LAK ΔSCF on r2SCAN geometries run on amorphous multicomponent oxide with In, Ga and Zn cations in a mole ratio of 5:1:6, Zn atom (with a share of the trapped electrons; neighbours O at 1.99, 2.00 and 2.01 Å; nearest metal Ga at 2.54 Å; 1.72 Å from the defect) at an O vacancy (charge 0; the missing O was bonded to 1 In, 1 Ga and 1 Zn; nearest metals Ga at 1.5 Å, Zn at 1.7 Å, In at 2.4 Å, Zn at 3.2 Å and In at 3.7 Å) (remark: not checked against measurements; a learned potential made the glass) finished: core-level Zn 2p binding-energy shift (relative to its element's mean in the defect-free film) = -0.26 eV
HSE06 ΔSCF on r2SCAN geometries run on InGaZnO4 in a low-density amorphous state at 5.24 g/cm³, Zn atom (neighbours O at 1.97, 2.00 and 2.03 Å; H at 1.66 Å; nearest metal Zn at 2.80 Å; 1.66 Å from the defect) at interstitial H (charge -1; as H on metal; nearest metals Zn at 1.7 Å, Zn at 1.8 Å, Ga at 3.3 Å, In at 3.5 Å and In at 3.6 Å) (remark: not checked against measurements; a learned potential made the glass; usually not the lowest form at this charge; includes a lasting rearrangement of the glass; without the cell's charged background, about 0.2 eV higher per unit of positive charge) finished: core-level Zn 2p binding-energy shift (relative to its element's mean in the defect-free film) = 0.25 eV
HSE06 ΔSCF on r2SCAN geometries run on amorphous multicomponent oxide with In, Ga and Zn cations in a mole ratio of 1:1:4, Zn atom (neighbours O at 1.89, 1.90 and 1.95 Å; nearest metal Zn at 3.11 Å; 2.48 Å from the defect) at an O vacancy (charge +2; the missing O was bonded to 1 In and 3 Zn; nearest metals In at 1.6 Å, Zn at 2.5 Å, Zn at 2.5 Å, Zn at 2.7 Å and Ga at 3.0 Å) (remark: not checked against measurements; a learned potential made the glass; without the cell's charged background, about 0.2 eV higher per unit of positive charge) finished: core-level Zn 2p binding-energy shift (relative to its element's mean in the defect-free film) = 0.87 eV
r2SCAN ΔSCF run on amorphous In-Ga-Zn oxide (In:Ga:Zn = 2:1:1), Zn atom (neighbours O at 2.01, 2.09, 2.11, 2.16, 2.19 and 2.22 Å; nearest metal In at 2.99 Å), defect-free, quenched sample 2 (remark: not checked against measurements; a learned potential made the glass) finished: core-level Zn 2p binding-energy shift (relative to its element's mean in the defect-free film) = -0.28 eV
r2SCAN ΔSCF run on amorphous ternary oxide containing gallium and zinc in a mole ratio of 1 to 5, metal with a share of the trapped electrons at an O vacancy (charge 0) (remark: not checked against measurements; a learned potential made the glass) finished: core-level Zn 2p binding-energy shift (relative to its element's mean in the defect-free film, highest of 10 sites where that is Zn) = 0.68 eV, scatter (1σ) of the core-level Zn 2p binding-energy shift (over 10 sites where that is Zn) = 0.37 eV, core-level Zn 2p binding-energy shift (relative to its element's mean in the defect-free film, mean over the 3 sites where it's bonded to 2 O) = 0.66 eV, core-level Zn 2p binding-energy shift (relative to its element's mean in the defect-free film, mean over the 7 sites where it's bonded to 3 O) = 0.15 eV
r2SCAN ΔSCF run on amorphous In-Zn oxide (In:Zn = 1:1), Zn atom (neighbours O at 1.95, 1.99 and 2.05 Å; H at 1.64 Å; nearest metal In at 2.87 Å; 1.64 Å from the defect) at interstitial H (charge -1; as H on metal; nearest metals Zn at 1.6 Å, In at 2.1 Å, In at 2.3 Å, Zn at 2.6 Å and Zn at 3.1 Å) (remark: not checked against measurements; a learned potential made the glass; usually not the lowest form at this charge; includes a lasting rearrangement of the glass; without the cell's charged background, about 0.2 eV higher per unit of positive charge) finished: core-level Zn 2p binding-energy shift (relative to its element's mean in the defect-free film) = 0.43 eV
r2SCAN ΔSCF run on amorphous multicomponent oxide with In, Ga and Zn cations in a mole ratio of 1:1:2, Zn atom (neighbours O at 1.88, 1.88 and 2.01 Å; nearest metal Zn at 2.91 Å; 1.94 Å from the defect) at an O vacancy (charge +2; the missing O was bonded to 1 Ga and 2 Zn; nearest metals Zn at 1.9 Å, Zn at 2.1 Å, Ga at 2.6 Å, Ga at 3.1 Å and Zn at 3.2 Å) (remark: not checked against measurements; a learned potential made the glass; without the cell's charged background, about 0.2 eV higher per unit of positive charge) finished: core-level Zn 2p binding-energy shift (relative to its element's mean in the defect-free film) = 0.61 eV
HSE06 ΔSCF on r2SCAN geometries run on amorphous multicomponent oxide with In, Ga and Zn cations in a mole ratio of 4:2:3, Zn atom (neighbours O at 1.88, 2.00, 2.03 and 2.03 Å; nearest metal Zn at 2.74 Å), non-defective cell, melt-quench realization 2 (remark: not checked against measurements; a learned potential made the glass) finished: core-level Zn 2p binding-energy shift (relative to its element's mean in the defect-free film) = 0.25 eV
LAK ΔSCF on r2SCAN geometries run on amorphous In-Zn oxide (In:Zn = 1:5), Zn atom (neighbours O at 1.92, 1.98 and 2.00 Å; H at 1.71 Å; nearest metal Zn at 2.85 Å; 1.71 Å from the defect) at an O vacancy holding one H (charge +1; as H on metal; the missing O was bonded to 4 Zn; nearest metals Zn at 1.8 Å, Zn at 1.8 Å, Zn at 2.4 Å, Zn at 2.9 Å and Zn at 3.1 Å) (remark: not checked against measurements; a learned potential made the glass; without the cell's charged background, about 0.2 eV higher per unit of positive charge) finished: core-level Zn 2p binding-energy shift (relative to its element's mean in the defect-free film) = -0.03 eV
LAK ΔSCF on r2SCAN geometries run on amorphous multicomponent oxide with In, Ga and Zn cations in a mole ratio of 5:1:3, Zn atom (neighbours O at 1.93, 1.94 and 2.04 Å; H at 1.64 Å; nearest metal In at 2.75 Å; 1.64 Å from the defect) at an O vacancy holding one H (charge -1; as H on metal; the missing O was bonded to 3 In and 1 Zn; nearest metals In at 1.9 Å, Zn at 2.3 Å, In at 2.3 Å, In at 2.5 Å and In at 3.7 Å) (remark: not checked against measurements; a learned potential made the glass; it may ionize in a larger cell; metals trap two of the electrons, and in HSE06 such forms are almost never as stable as charge +1; without the cell's charged background, about 0.2 eV higher per unit of positive charge) finished: core-level Zn 2p binding-energy shift (relative to its element's mean in the defect-free film) = -0.66 eV
PBEsol ΔSCF on r2SCAN geometries run on wurtzite zinc oxide (P6_3mc, No. 186), complex formed by a S substitutional on O and a Zn vacancy, charge -2, atom: Zn with 3 O at 1.98 to 1.99 Å and 1 S at 2.24 Å, 2.2 Å from the defect (remark: such values missed their lab check, which had only other elements) finished: core-level Zn 2p binding-energy shift (relative to the perfect crystal) = -0.65 eV
LAK ΔSCF on r2SCAN geometries run on amorphous multicomponent oxide with In, Ga and Zn cations in a mole ratio of 3:1:2, Zn atom (neighbours O at 2.00, 2.01 and 2.02 Å; H at 1.66 Å; nearest metal Ga at 3.06 Å; 1.66 Å from the defect) at an O vacancy holding one H (charge +1; as H on metal; the missing O was bonded to 3 In and 1 Zn; nearest metals Zn at 1.8 Å, In at 2.1 Å, In at 2.5 Å, In at 2.6 Å and Zn at 3.6 Å) (remark: not checked against measurements; a learned potential made the glass; without the cell's charged background, about 0.2 eV higher per unit of positive charge) finished: core-level Zn 2p binding-energy shift (relative to its element's mean in the defect-free film) = 0.17 eV
LAK ΔSCF on r2SCAN geometries run on amorphous multicomponent oxide with In, Ga and Zn cations in a mole ratio of 2:1:3, Zn atom (neighbours O at 1.87, 1.89 and 1.90 Å; nearest metal Zn at 3.00 Å; 2.59 Å from the defect) at an O vacancy (charge +2; the missing O was bonded to 2 In, 1 Ga and 1 Zn; nearest metals In at 2.4 Å, In at 2.5 Å, Zn at 2.6 Å, Ga at 2.8 Å and Zn at 2.9 Å) (remark: not checked against measurements; a learned potential made the glass; without the cell's charged background, about 0.2 eV higher per unit of positive charge) finished: core-level Zn 2p binding-energy shift (relative to its element's mean in the defect-free film) = 1.16 eV
r2SCAN ΔSCF run on amorphous multicomponent oxide with In, Ga and Zn cations in a mole ratio of 2:2:1, Zn atom (neighbours O at 1.87, 1.98, 2.02 and 2.03 Å; nearest metal Zn at 3.08 Å), non-defective cell, melt-quench realization 1 (remark: not checked against measurements; a learned potential made the glass) finished: core-level Zn 2p binding-energy shift (relative to its element's mean in the defect-free film) = -0.02 eV
HSE06 ΔSCF on r2SCAN geometries run on amorphous multicomponent oxide with In, Ga and Zn cations in a mole ratio of 2:1:2, Zn atom (with a share of the trapped electrons; neighbours O at 1.94, 1.99 and 2.03 Å; nearest metal In at 2.56 Å; 1.8 Å from the defect) at an O vacancy (charge 0; the missing O was bonded to 2 In and 2 Zn; nearest metals Zn at 1.8 Å, In at 1.9 Å, Zn at 2.2 Å, In at 2.5 Å and In at 2.9 Å) (remark: not checked against measurements; a learned potential made the glass; it may ionize in a larger cell) finished: core-level Zn 2p binding-energy shift (relative to its element's mean in the defect-free film) = -0.29 eV
PBEsol ΔSCF on r2SCAN geometries run on diamond cubic silicon, complex formed by Ge on a lattice site and Zn on a lattice site, charge -2, atom: Zn with 3 Si at 2.33 to 2.34 Å and 1 Ge at 2.39 Å, part of the defect (remark: such values missed their lab check, which had only other elements; one k-point can split like atoms by about 0.3 eV) finished: core-level Zn 2p binding-energy shift (relative to Zn on Si's site at charge -2) = 0.00 eV
LAK ΔSCF on r2SCAN geometries run on amorphous multicomponent oxide with In, Ga and Zn cations in a mole ratio of 1:3:6, Zn atom (neighbours O at 1.90, 1.93, 2.10 and 2.19 Å; nearest metal Zn at 2.66 Å; 3.9 Å from the defect) at interstitial H (charge +1; as a hydroxyl; nearest metals Zn at 2.5 Å, In at 2.5 Å, Zn at 2.8 Å, In at 2.8 Å and Zn at 2.8 Å) (remark: not checked against measurements; a learned potential made the glass; without the cell's charged background, about 0.2 eV higher per unit of positive charge) finished: core-level Zn 2p binding-energy shift (relative to its element's mean in the defect-free film) = 0.62 eV
r2SCAN ΔSCF run on amorphous ternary oxide containing indium and zinc in a mole ratio of 5 to 1, Zn atom (neighbours O at 1.93, 1.94, 2.02 and 2.04 Å; nearest metal In at 3.08 Å), non-defective cell, melt-quench realization 1 (remark: not checked against measurements; a learned potential made the glass) finished: core-level Zn 2p binding-energy shift (relative to its element's mean in the defect-free film) = 0.16 eV